Tersoff (force field) gives 10H-SiC (space group P3m1, #156) (+1% axial strain along [0001] at fixed cross-section) an energy relative to the unstrained structure of 1.732 meV per atom and an axial stress under uniaxial loading (tensile positive) of 5.322 GPa.